Q: What does revPBE+D3(BJ) give for hexagonal Li3P [P63/mmc] (+2% biaxial strain in the (0001) plane)?
A: The theoretical band gap is 0.72 eV.

Q: What does MACE-MPA-0 (machine-learned potential) give for Cd3HgSe2Te2 [Pmm2] (remark: without LO-TO splitting)?
A: The highest optical phonon frequency at Γ is 164 cm^-1.

Task: estimate the DFT-LDA result for ordered Ge$_{0.75}$Si$_{0.25}$ [P3m1] (biaxially strained by -1.5% in the (0001) plane) (remark: without LO-TO splitting).
Answer: highest optical phonon frequency at Γ 416 cm^-1

Task: estimate the r2SCAN+D4 result for trigonal Te [P3$_1$21] (biaxially strained by -1.5% in the (10$\bar{1}$0) plane).
Answer: lowest Γ-point phonon frequency excluding acoustic modes (imaginary reported as negative) 87.66 cm^-1

Q: What does GGA-PBEsol give for ordered Sn$_{0.5}$Si$_{0.5}$O$_2$ [Cmmm] (remark: without LO-TO splitting)?
A: The highest optical phonon frequency at Γ is 826 cm^-1.

Q: What does GGA-PBE give for delta-Ni$_2$Al$_3$ (remark: without LO-TO splitting)?
A: The highest optical phonon frequency at Γ is 367 cm^-1.

Q: What does r2SCAN meta-GGA give for Al2NP [P3m1] (remark: doubtful)?
A: The Voigt–Reuss–Hill shear modulus is 64.95 GPa, the Hill-averaged Young's modulus is 165.7 GPa, the elastic stiffness constant C$_{11}$ is 202.2 GPa, the elastic stiffness constant C$_{12}$ is 84.40 GPa, the elastic stiffness constant C$_{13}$ is 66.30 GPa and the elastic stiffness constant C$_{33}$ is 275.9 GPa.

Task: estimate the LDA (VWN) result for MnFe [P4/mmm] (remark: doubtful).
Answer: average DOS within approximately ±0.2 eV of the Fermi level 1.512 states/eV per atom and mean Fermi speed 3.252 10⁵ m/s

Q: What does AM05 give for Lu$_2$CoRu$_5$B$_4$ [Cmmm] (+2% biaxial strain parallel to (010), zero out-of-plane strain)?
A: The theoretical band gap is 0.00 eV.

Q: What does GGA-PBE give for PdNiSi2 [Pmn21] (+2% biaxial strain in the (010) plane, other dimensions held)?
A: The density of states at the Fermi energy is 0.339 states/eV per atom, the strain energy is 11.31 meV/atom and the average in-plane stress (tensile positive) is 6.212 GPa.

Q: What does GGA-PBE give for Sr2Co5Cd5 [P-6m2] (remark: doubtful)?
A: The average DOS within approximately ±0.4 eV of the Fermi level is 0.995 states/eV per atom.

In the lab, Rb2PbCl6 (Fm-3m) shows a formation enthalpy of -1293 kJ/mol, or -1.489 eV/atom (single crystal, 298 K).
Task: estimate the SevenNet-0 (machine-learned potential) result for Rb2PbCl6 [Fm-3m].
Answer: E$_{form}$ -1.39 eV per atom